{"formula": "TaZn3", "sg": "Pm-3m", "xc": "DFT (r2SCAN)", "states at Fermi level with spin-orbit coupling [per eV per atom]": 0.29, "cohesive energy with spin-orbit coupling [eV/atom]": 3.09}
{"formula": "ordered Ti7Ta0.5Nb0.5", "sg": "Amm2", "xc": "DFT (r2SCAN)", "states at Fermi level with spin-orbit coupling [per eV per atom]": 0.95, "cohesive energy with spin-orbit coupling [eV/atom]": 4.87}
{"formula": "V4W3Mo4", "sg": "C2/m", "xc": "DFT (r2SCAN)", "states at Fermi level with spin-orbit coupling [per eV per atom]": 0.52}
{"formula": "La2AuN", "sg": "Cmcm", "xc": "DFT (r2SCAN)", "states at Fermi level with spin-orbit coupling [per eV per atom]": 0.66}
{"formula": "Rh6IrPt", "sg": "P4/mmm", "xc": "DFT (r2SCAN)", "states at Fermi level with spin-orbit coupling [per eV per atom]": 1.16, "cohesive energy with spin-orbit coupling [eV/atom]": 5.42}
{"formula": "RhPt5", "sg": "P4/mmm", "xc": "DFT (r2SCAN)", "states at Fermi level with spin-orbit coupling [per eV per atom]": 1.42, "cohesive energy with spin-orbit coupling [eV/atom]": 5.18}
{"formula": "IrCu4Zn", "sg": "Cmmm", "xc": "DFT (r2SCAN)", "states at Fermi level with spin-orbit coupling [per eV per atom]": 0.38, "cohesive energy with spin-orbit coupling [eV/atom]": 3.94}
{"formula": "Ni2AsTe", "sg": "P-6m2", "xc": "DFT (r2SCAN)", "states at Fermi level with spin-orbit coupling [per eV per atom]": 0.61}
{"formula": "Mg4Ag5Sn", "sg": "P4/mmm", "xc": "DFT (r2SCAN)", "states at Fermi level with spin-orbit coupling [per eV per atom]": 0.25}
{"formula": "TaNb2Rh3", "sg": "P4/mmm", "xc": "DFT (r2SCAN)", "states at Fermi level with spin-orbit coupling [per eV per atom]": 0.76, "cohesive energy with spin-orbit coupling [eV/atom]": 6.47}
{"formula": "Ta4AlP", "sg": "P4/mcc", "xc": "DFT (r2SCAN)", "states at Fermi level with spin-orbit coupling [per eV per atom]": 0.28, "cohesive energy with spin-orbit coupling [eV/atom]": 6.68}
{"formula": "Sr3Au4", "sg": "R-3", "xc": "DFT (r2SCAN)", "states at Fermi level with spin-orbit coupling [per eV per atom]": 0.43}
{"formula": "Ca2Ir2Sn", "sg": "Immm", "xc": "DFT (r2SCAN)", "states at Fermi level with spin-orbit coupling [per eV per atom]": 0.41}
{"formula": "Cu3Au4Al2", "sg": "C2/m", "xc": "DFT (r2SCAN)", "states at Fermi level with spin-orbit coupling [per eV per atom]": 0.27}
{"formula": "BaNi2Bi2", "sg": "I4/mmm", "xc": "DFT (r2SCAN)", "states at Fermi level with spin-orbit coupling [per eV per atom]": 0.58}
{"formula": "La2RhIr", "sg": "Amm2", "xc": "DFT (r2SCAN)", "states at Fermi level with spin-orbit coupling [per eV per atom]": 0.27, "cohesive energy with spin-orbit coupling [eV/atom]": 5.58}
{"formula": "La2PdCu3Sb4", "sg": "P-4m2", "xc": "DFT (r2SCAN)", "states at Fermi level with spin-orbit coupling [per eV per atom]": 0.21}
{"formula": "Hf5NbFe4", "sg": "P4/mmm", "xc": "DFT (r2SCAN)", "states at Fermi level with spin-orbit coupling [per eV per atom]": 0.52, "cohesive energy with spin-orbit coupling [eV/atom]": 5.58}
{"formula": "YCu3Pt4O12", "sg": "Im-3", "xc": "DFT (r2SCAN)", "states at Fermi level with spin-orbit coupling [per eV per atom]": 0.29, "cohesive energy with spin-orbit coupling [eV/atom]": 4.55}
{"formula": "La2Au3Al4Sn", "sg": "P-4m2", "xc": "DFT (r2SCAN)", "states at Fermi level with spin-orbit coupling [per eV per atom]": 0.36}
{"formula": "Mg3NiRu2Sn3", "sg": "P-62m", "xc": "DFT (r2SCAN)", "states at Fermi level with spin-orbit coupling [per eV per atom]": 0.44}
{"formula": "Sr3Pd2Bi4", "sg": "C2/m", "xc": "r²SCAN+rVV10", "states at Fermi level with spin-orbit coupling [per eV per atom]": 0.18}
{"formula": "La2Cu2Au", "sg": "C2/m", "xc": "DFT (r2SCAN)", "states at Fermi level with spin-orbit coupling [per eV per atom]": 0.75}
{"formula": "Sc5MgIr6", "sg": "Immm", "xc": "DFT (r2SCAN)", "states at Fermi level with spin-orbit coupling [per eV per atom]": 0.26, "cohesive energy with spin-orbit coupling [eV/atom]": 6.01}
{"formula": "Sm3Pt7Sb4", "sg": "C2/m", "xc": "DFT (r2SCAN)", "states at Fermi level with spin-orbit coupling [per eV per atom]": 0.42}
{"formula": "Y2PtIn3", "sg": "Pmm2", "xc": "DFT (r2SCAN)", "states at Fermi level with spin-orbit coupling [per eV per atom]": 0.49}
{"formula": "CuInZrTe2S", "sg": "Cmcm", "xc": "DFT (r2SCAN)", "states at Fermi level with spin-orbit coupling [per eV per atom]": 0.006}
{"formula": "La4Ag2Au5", "sg": "P2/m", "xc": "DFT (r2SCAN)", "states at Fermi level with spin-orbit coupling [per eV per atom]": 0.68}
{"formula": "CsRb2ThI8", "sg": "P2/m", "xc": "r²SCAN+rVV10", "states at Fermi level with spin-orbit coupling [per eV per atom]": 0.05}
{"formula": "BiRhTe", "sg": "Pmn21", "xc": "DFT (r2SCAN)", "states at Fermi level with spin-orbit coupling [per eV per atom]": 0.23}
{"formula": "Y2Ir3ZnGa4", "sg": "P-4m2", "xc": "DFT (r2SCAN)", "states at Fermi level with spin-orbit coupling [per eV per atom]": 0.46}
{"formula": "Co2Pt", "sg": "Pnma", "xc": "DFT (r2SCAN)", "states at Fermi level with spin-orbit coupling [per eV per atom]": 0.76, "cohesive energy with spin-orbit coupling [eV/atom]": 4.88}